DFT results

LAK on r2SCAN geometries run on amorphous InGaZnO4 (cooled at 3 K/ps), O atom (bonded to 1 In, 2 Ga and 1 Zn; 3.33 Å from the defect) at interstitial H (charge -1; as a hydroxyl; nearest metals Ga at 2.4 Å, In at 2.5 Å, In at 2.8 Å, In at 3.2 Å and Zn at 3.3 Å) (remark: such values missed their lab check; a learned potential made the glass; it may ionize in a larger cell; metals trap two of the electrons, and in HSE06 such forms are almost never as stable as charge +1; includes a lasting rearrangement of the glass) finished: C_Q(¹⁷O) = -1.37 MHz